Calculated properties

VO (space group I4/mmm, tetragonal), P = 2 GPa; RPBE; density of electronic states g(E) within roughly 0.4 eV on either side of the Fermi level 0.491 states/eV per atom; maximum local spin moment 2.033 μB